Calculated properties

- Gd-Ta co-doped m-ZrO₂ (P21/c), 3.12 cat% Gd and 3.12 cat% Ta, zero pressure, one Zr₃₀GdTaO₆₄ SQS: DFT (r2SCAN) (remark: not checked against measurements) orientationally averaged ε∞ 4.86